First-principles data

interstitial H near the interface of SiO2 on GaN(1-100), 2.1 Å into the amorphous SiO2 from interface 1, bonded to 1 O at charge +1, bonded to 1 Ga at charge -1, Fermi level at the VBM of GaN, against H2 molecules | HSE06 (remark: one site in one model; not checked against measurements) | defect formation energy E<sub>f</sub> for q = +1 -2.39 eV
Al(Me-amd)(CH3) adsorbed on Al/Cu-terminated η2-CuAl(001) (axes b < c < a), Me-amd: N,N'-dimethylacetamidinate | r²SCAN+rVV10//rev-vdW-DF2 (remark: the same calculation in rev-vdW-DF2 missed its lab check) | ΔE<sub>f</sub> [Al(s), CH<sub>4</sub>(g), NH<sub>3</sub>(g), H<sub>2</sub>(g) reference] 2.46 eV
a Si vacancy near the interface of Al2O3 on Si(001), 4.6 Å into the Si from interface 1, the upper (001) face of Si against Al2O3, at a site bonded to 4 Si, Fermi level at the VBM of Si, against Si | HISS (remark: one site in one model; a nearby site is lower; a lower state of another sort isn't counted; not checked against measurements) | defect formation energy E<sub>f</sub> for q = +2 3.82 eV
CH<sub>3</sub>O on CO/Ru(0001) at a precoverage of 9.8 CO/nm², cell cross-section 1.02 nm^2 | optB88-vdW//rev-vdW-DF2 (remark: the same calculation in rev-vdW-DF2 missed its lab check on clean surfaces) | ΔE<sub>f</sub> (vs. CH<sub>4</sub>(g), H<sub>2</sub>O(g), H<sub>2</sub>(g)) 0.12 eV | adsorption energy difference from the bare surface (positive if weaker) -0.16 eV
atomic H adsorbed on Mo(110) precovered with 1.7 PhMe per nm², 1.75 nm² cell | optB88-vdW//rev-vdW-DF2 (remark: the same calculation in rev-vdW-DF2 missed its lab check on clean surfaces; the search may have missed a lower arrangement of the layer) | E<sub>form</sub> (ref. H<sub>2</sub>(g)) -0.68 eV
cyclo[C(CH<sub>3</sub>)(SiCl)CHCHCHCH] on Si-terminated ZrSi<sub>2</sub>(021) (c < a < b) | rev-vdW-DF2 (remark: this method missed its lab check) | formation energy referenced to gas-phase CH<sub>4</sub>, SiH<sub>4</sub>, HCl and H<sub>2</sub> 4.47 eV
N_O defect near the interface between amorphous HfO<sub>2</sub> and the amorphous SiO<sub>2</sub> beneath it, 1.3 Å into the amorphous HfO2 from interface 1, at a site bonded to 3 Hf, Fermi level at the VBM of amorphous HfO2, against N2 molecules and O2 molecules | r²SCAN (remark: one site in one model; includes a wider rearrangement of the stack; not converged with the cell's size; not checked against measurements) | defect formation energy E<sub>f</sub> for q = +1 4.19 eV
near-interfacial O_i defect in an a-SiO<sub>2</sub>/a-InGaZnO<sub>4</sub> stack, 1.8 Å into the amorphous SiO2 from interface 1, bonded to 2 Si at charge +2, bonded to 2 Si at charge -2, Fermi level at the VBM of amorphous InGaZnO4, against O2 molecules | r²SCAN (remark: one site in one model; not checked against measurements) | defect formation energy E<sub>f</sub> for q = 0 1.56 eV | defect formation energy E<sub>f</sub> for q = -1 2.62 eV | defect formation energy E<sub>f</sub> for q = -2 4.00 eV